cyclo[CCH2CH2CHCHCH2CH2CH] adsorbed on Ir(111) precovered with 5.0 O per nm², surface cell area 1.61 nm² by optB88-vdW//rev-vdW-DF2 (remark: the same calculation in rev-vdW-DF2 missed its lab check on clean surfaces) → E_f (vs. CH4(g), H2(g)) 6.49 eV
Ni(tmeda)(CH3)Cl adsorbed on Al/Ni-terminated NiAl(110), tmeda: tetramethylethylenediamine by RPBE//rev-vdW-DF2 (remark: the same calculation in rev-vdW-DF2 missed its lab check; a bond is so stretched that an adsorbate may be little more than its pieces) → formation energy w.r.t. Ni(s) + CH4(g) + NH3(g) + HCl(g) + H2(g) 8.38 eV
CH adsorbed on Mo(110) precovered with 6.2 O per nm², 1.12 nm² cell by r2SCAN+rVV10//rev-vdW-DF2 (remark: the same calculation in rev-vdW-DF2 missed its lab check on clean surfaces) → E_f (vs. CH4(g), H2(g)) 0.56 eV, change in adsorption energy relative to the clean surface (positive = weaker binding) 0.40 eV
CoCl adsorbed on the Al/Co termination of CoAl(110) by optB88-vdW//rev-vdW-DF2 (remark: the same calculation in rev-vdW-DF2 missed its lab check; the program warned about an electronic state) → formation energy with Co(s), HCl(g) and H2(g) as reference states -0.66 eV
interstitial fluorine in amorphous indium gallium zinc oxide (In:Ga:Zn = 3:1:1), fluoride bridging three In atoms when the charge is -1, In–F bonds 2.24 Å, 2.43 Å and 2.49 Å long, EF at the conduction band bottom, F chemical potential taken from ½F2 by r2SCAN meta-GGA (remark: a learned potential made the glass; not checked against measurements; one site in one model) → energy required to form the defect in charge state -1 -2.94 eV
Ru(cyclo[C(CH2CH2)CHCHCHCH]) adsorbed on Ru(10-11) by rev-vdW-DF2 (remark: this method missed its lab check) → formation energy with Ru(s), CH4(g) and H2(g) as reference states 5.63 eV
Rh(cyclo[CH2CHCHCHCHCH]) adsorbed on Rh(211) by rev-vdW-DF2 (remark: this method missed its lab check) → formation energy with Rh(s), CH4(g) and H2(g) as reference states 4.18 eV
CH2OH adsorbed on the Ni/Si termination of NiSi(111) by optB88-vdW//rev-vdW-DF2 (remark: the same calculation in rev-vdW-DF2 missed its lab check) → formation energy taking CH4(g), H2O(g) and H2(g) as reference states 0.50 eV
Ti(NH3)CpCl2 adsorbed on N/Ti-terminated TiN(100) by optB88-vdW//rev-vdW-DF2 (remark: the same calculation in rev-vdW-DF2 missed its lab check; some starts fell apart, so it may be short-lived) → formation energy w.r.t. Ti(s) + CH4(g) + HCl(g) + NH3(g) + H2(g) -0.35 eV
interstitial F in amorphous InGaZnO4, at a site where it rests at charge -1 as a fluoride ion, with F bonded to Zn at 1.96 Å, In at 2.11 Å, Zn at 2.38 Å, Fermi level at the conduction band minimum, against ½F2 by HSE06 (relaxed in HSE06) (remark: a learned potential made the glass; not checked against measurements; one site in one model) → energy required to form the defect in charge state -1 -3.00 eV
adsorbed Ti(CH2) on the Al-terminated γ-TiAl(110) surface by optB88-vdW//rev-vdW-DF2 (remark: the same calculation in rev-vdW-DF2 missed its lab check) → formation energy with Ti(s), CH4(g) and H2(g) as reference states 0.74 eV
interstitial molecular N2 in amorphous Ga2O3, site: beside a void, form at q = 0: N2 molecule, metal bonds: none on either N, EC − EF = 0 eV, reference: N2(g) by DD-PBE0 (remark: a learned potential made the glass; not checked against measurements; without dispersion; one site in one model) → energy required to form the defect in charge state 0 0.19 eV
substitutional nitrogen impurity (N_O) in amorphous In-Ga-Zn-O of composition In:Ga:Zn = 1:3:2, at an O site with original bond lengths of 1.86 and 1.89 Å (Ga–O) and 2.19 Å (In–O), EF at the CBM, relative to ½N2 and ½O2 by r2SCAN meta-GGA (remark: a learned potential made the glass; not checked against measurements, and a related check on crystals missed; one site in one model) → energy required to form the defect in charge state -1 3.66 eV
SiH3SiH2 adsorbate on a tetragonal MoSi2(112) slab with Si termination and a pre-existing Mo adlayer of 19.4 atoms nm⁻², surface cell area 1.24 nm² by r2SCAN+rVV10//rev-vdW-DF2 (remark: the same calculation in rev-vdW-DF2 missed its lab check on clean surfaces; a pose with a barely broken bond is lower; an adsorbed state may be short-lived) → E_f (vs. SiH4(g), H2(g)) -3.69 eV, change in adsorption energy relative to the clean surface (positive = weaker binding) -2.73 eV
SiClF2 on MnP-type RhSi(011), Si-terminated, in the b < a < c axis setting by optB88-vdW//rev-vdW-DF2 (remark: the same calculation in rev-vdW-DF2 missed its lab check; some starts fell apart, so it may be short-lived) → energy of formation from HF(g), SiH4(g), HCl(g) and H2(g) -4.59 eV
RuF2 adsorbed on Ru/Si-terminated CsCl-type RuSi(110) by r2SCAN+rVV10//rev-vdW-DF2 (remark: the same calculation in rev-vdW-DF2 missed its lab check) → formation energy with Ru(s), HF(g) and H2(g) as reference states 0.57 eV
Al(CH3)Cp adsorbed on Al/Rh-terminated RhAl(110) by optB88-vdW//rev-vdW-DF2 (remark: the same calculation in rev-vdW-DF2 missed its lab check) → formation energy with Al(s), CH4(g) and H2(g) as reference states 3.96 eV
molecular N2 trapped interstitially in an amorphous In/Ga/Zn oxide, In:Ga:Zn = 1:4:1, site: beside a void, form at q = 0: N2 molecule, metal bonds: none on either N, EC − EF = 0 eV, reference: N2(g) by DD-PBE0 (remark: a learned potential made the glass; not checked against measurements; without dispersion; one site in one model) → energy required to form the defect in charge state 0 1.91 eV
CH3NC(ads) on Mo5Si3(110) with Si termination by rev-vdW-DF2 (remark: this method missed its lab check) → formation energy taking CH4(g), NH3(g) and H2(g) as reference states 2.41 eV
substitutional fluorine impurity (F_O) in amorphous In-Ga-Zn-O of composition In:Ga:Zn = 4:2:3, O site with O–In bonds of 2.07, 2.10 and 2.17 Å before defect formation, εF at the CBM, μ = ½E(F2) and ½E(O2) by DD-PBE0 (remark: a learned potential made the glass; not checked against measurements; one site in one model) → energy required to form the defect in charge state +1 -1.10 eV
interstitial C near the SiO2/4H-SiC interfaces on both polar faces, 1.0 Å into the amorphous SiO2 from interface 1, the Si face, (0001), of 4H-SiC against SiO2, bonded to 1 H + 1 O + 1 Si at charge +2, bonded to 1 O + 3 Si at charge -2, Fermi level at the VBM of 4H-SiC, against graphite by HISS (remark: one site in one model; includes a wider rearrangement of the stack; not checked against measurements) → formation energy of the -1 charge state 7.82 eV
interstitial F in non-crystalline In-Ga oxide of metal ratio In:Ga = 3:1, site occupied as fluoride at defect charge -1, F lying 2.05 and 2.07 Å from two Ga cations and 2.19 Å from one In, electron chemical potential at the CBM, ½F2 reference state by HSE06 hybrid DFT (remark: a learned potential made the glass; not checked against measurements; one site in one model) → energy required to form the defect in charge state -1 -2.39 eV
SiHF2(ads) on TaSi2(10-12) with Si termination by rev-vdW-DF2 (remark: this method missed its lab check) → formation energy taking HF(g), SiH4(g) and H2(g) as reference states -3.14 eV
interstitial oxygen in amorphous indium gallium zinc oxide (In:Ga:Zn = 10:1:1), at a site where it rests at charge 0 as a peroxide ion, with O bonded to In at 2.12 Å, Ga at 2.15 Å, and O bonded to In at 2.17 Å, In at 2.18 Å, Fermi level at the conduction band minimum, against ½O2 by HSE06 (relaxed in HSE06) (remark: a learned potential made the glass; not checked against measurements, and a related check on crystals missed; one site in one model) → energy required to form the defect in charge state 0 0.78 eV, energy required to form the defect in charge state -2 -0.56 eV
WO(C2H5)Cl3 adsorbed on W(110) by rev-vdW-DF2 (remark: this method missed its lab check; some starts fell apart, so it may be short-lived) → formation energy w.r.t. W(s) + CH4(g) + HCl(g) + H2O(g) + H2(g) -3.90 eV
O vacancy close to the interface between SiO2 and the underlying Si3N4, 2-coordinated site (all Si) in a-SiO2, 4.1 Å away from interface 2, EF at the top of the a-Si3N4 valence band, μ set by molecular O2 by HSE06 hybrid DFT (remark: one site in one model; not checked against measurements) → formation energy of the +1 charge state 4.52 eV, formation energy of the 0 charge state 6.50 eV
substitutional nitrogen impurity (N_O) in amorphous In-Ga-Zn-O of composition In:Ga:Zn = 2:1:3, O site with In nearest neighbors at 2.19, 2.22, 2.23 and 2.25 Å before doping, EC − EF = 0, energies referred to ½N2 and ½O2 by HISS (remark: a learned potential made the glass; not checked against measurements, and a related check on crystals missed; a single hole may be bound too weakly; one site in one model; includes a lasting rearrangement of the glass) → energy required to form the defect in charge state 0 4.94 eV
Si-terminated C49-TiSi2(021) slab (cell edges a < c < b) with adsorbed CHCC by optB88-vdW//rev-vdW-DF2 (remark: the same calculation in rev-vdW-DF2 missed its lab check) → E_f (vs. CH4(g), H2(g)) 3.86 eV
interstitial F in amorphous Ga-Zn oxide (Ga:Zn = 5:1), at a site where it rests at charge -1 as a fluoride ion, with F bonded to Ga at 2.08 Å, Ga at 2.13 Å, Fermi level at the conduction band minimum, against ½F2 by DD-PBE0 (remark: a learned potential made the glass; not checked against measurements; one site in one model) → energy required to form the defect in charge state -1 -4.55 eV
interstitial O in non-crystalline In-Ga oxide of metal ratio In:Ga = 1:2, at a site where it rests at charge 0 as a peroxide ion, with O bonded to Ga at 2.00 Å, In at 2.27 Å, and O bonded to Ga at 1.91 Å, Ga at 2.02 Å, Fermi level at the conduction band minimum, against ½O2 by DD-PBE0 (remark: a learned potential made the glass; not checked against measurements, and a related check on crystals missed; one site in one model) → energy required to form the defect in charge state 0 1.29 eV, energy required to form the defect in charge state -2 -1.93 eV
interstitial F in amorphous Ga-Zn oxide (Ga:Zn = 1:1), at a site where it rests at charge -1 as a fluoride ion, with F bonded to Zn at 1.96 Å, Ga at 1.98 Å, Zn at 2.22 Å, Fermi level at the conduction band minimum, against ½F2 by HISS (remark: a learned potential made the glass; not checked against measurements; one site in one model) → energy required to form the defect in charge state -1 -3.87 eV
cyclo[C(CH3)CH2CH2CHCH] on Si-terminated PtSi(011) (axes b < a < c) by rev-vdW-DF2 (remark: this method missed its lab check) → E_f (vs. CH4(g), H2(g)) 4.00 eV